With r2SCAN, we obtain for Ga7P6Sb (space group Cm) a mean distance d_avg of the 4 nearest atoms from the Ga site of 2.403 Å.